Computed values

MgMo4O16Zn3 (No. 5) | DFT-PBEsol (remark: doubtful: two programs disagree under PBEsol) | hole mass (harmonic mean over directions): 2.175 m_e
C2Nb2Ta (No. 166), (11-20)-oriented surface, film 6.3 angstroms in thickness | rev-vdW-DF2 (remark: doubtful: it includes the strain energy of another functional's geometry) | surface energy: 3.5 J/m²
AgAuIn2Mg2Te6 (No. 1) | MACE-MPA-0+D3(BJ) (machine-learned potential) | shear modulus (Hill average): 10.77 GPa | Young's modulus (Hill average): 29.83 GPa | highest zone-centre vibration of the computed cell: 252.5 cm⁻¹ | energy of mixing from MgAgInTe3 and MgAuInTe3 in the Cm structure: 0.713 meV/atom | Poisson's ratio (Hill average): 0.385 | longitudinal speed of sound in a polycrystal: 3.198 km/s
ordered Mg0.5Zn0.5Zr2 (No. 123), (1 1 0)-oriented surface, film 8.9 angstroms in thickness | hybrid DFT (HSE06) | work function: 3.8 eV
L10 AuCu, point defect Li(Cu), 1 out of 16 | DFT (r2SCAN) | density of states within about 0.4 eV of the Fermi level: 0.282 states/eV per atom
NbSn2 (No. 139), (0 0 1)-oriented surface, film 18.5 angstroms in thickness | DFT (r2SCAN) | surface energy: 1.0 J/m²
Hf2MoO6 (No. 12) | HISS (remark: doubtful: the cells may differ in a second way, such as a distortion that only some of them made, so their differences needn't come from the stated change) | computed widest gap near the Fermi level: 1.865 eV | computed gap between filled and empty levels: 1.865 eV
ZrP2O6F2 (P-3), neutral F vacancy, 33-atom cell | HSE06+D3(BJ) (remark: doubtful) | net spin moment of the cell: 1 μB
Ge2MoSi4Ti2, slab model of the (001) surface, thickness: approx. 13 Å, indexing: ordered cell, substitution: Pt for outermost Si | DFT (r2SCAN) | density of states within about 0.2 eV of the Fermi level: 0.636 states/eV per atom
Bi5Sn2Sr4 (No. 10) | MS0 | density of states within about 0.4 eV of the Fermi level: 0.435 states/eV per atom
Cu3Pt2 (No. 12), point defect Co(Pt), 1 out of 12 | DFT-PBEsol | substitution energy: 0.7 eV
FeNb2TeS5 (Cm) | MACE-MPA-0 (machine-learned potential) (remark: doubtful: it includes the strain energy of another functional's geometry) | energy of mixing from FeNb2S6 and FeNb2Te6 in the C2/m structure: -7.212 meV/atom
NbTe2 (No. 187), isolated sheet, 2-layer | DFT (r2SCAN) | density of states within about 0.2 eV of the Fermi level: 0.950 states/eV per atom
MoTe8Ti2W (No. 25), neutral point defect Li(i), 24-atom supercell | r2SCAN+rVV10 | largest shift of a host atom: 0.132 Å
Bi3InO6 (No. 148), point defect As(O) (4-fold site), 1 out of 24 | DFT-PBEsol | net spin moment of the cell: 1 μB | largest spin moment on one atom: 0.298 μB
IrIn2O6 (Pnnm), neutral F interstitial, 36-atom cell | DFT (r2SCAN) | density of states within about 0.4 eV of the Fermi level: 0.491 states/eV per atom
Ca2Ir4ZnP3 (P-4m2), neutral P vacancy (5-fold site), 30-atom cell | DFT (r2SCAN) | mean outward shift of the defect site's first shell of neighbours: 0.172 Å | largest shift of a host atom: 0.670 Å
ordered W0.6Mo0.4Si2 (No. 139), point defect As(Si) (site 3 of 5), dopant: As, 10% | rMGGAC | density of states within about 0.4 eV of the Fermi level: 0.160 states/eV per atom
Ir2In5 (C2/c), (001) surface, 3.8 Å film | DFT-PBEsol | surface energy: 1.1 J/m²
Pt4RhV5 (No. 123), point defect Zn(Pt) (site 1 of 2), dopant: Zn, 12.5% | DFT (r2SCAN) | density of states within about 0.4 eV of the Fermi level: 0.873 states/eV per atom
hexagonal GaN, point defect Ni(Ga), 1 out of 18 | PBEsol+SOC | net spin moment of the cell: 2.997 μB | largest spin moment on one atom: 1.642 μB | largest orbital moment on one atom, in size: 0.118 μB
Nb3Ta4 (No. 191) | hybrid DFT (HSE06) | volume: 18 Å³ per atom
Ir2MnV (No. 123), point defect Rh(Ir), 1 out of 16 | optB88-vdW (remark: doubtful) | density of states within about 0.4 eV of the Fermi level: 0.890 states/eV per atom | spin polarisation near the Fermi level: -31.58 % | net spin moment of the cell: 13.83 μB | largest spin moment on one atom: 2.468 μB
SrPtAl6 (P4/mmm), neutral Pt vacancy, 32-atom cell | SCAN+rVV10 | density of states within about 0.4 eV of the Fermi level: 0.287 states/eV per atom